SrMg2(PO4)2 (P-3) | r²SCAN | temperature derivative of the valence band maximum energy at 300 K without thermal expansion: 1.33 meV/K | ZPR_v at fixed lattice constants: 621 meV | valence band edge shift at 300 K (fixed lattice): 892 meV
Al3AgAs2Te2 (P-4m2) | r2SCAN+rVV10 | energy above the hull (EAH): 32 meV atom⁻¹ | cohesion energy: 3.66 eV atom⁻¹ | ρ_calc: 4.69 g cm⁻³ | formation energy per atom including spin-orbit coupling: -0.466 eV atom⁻¹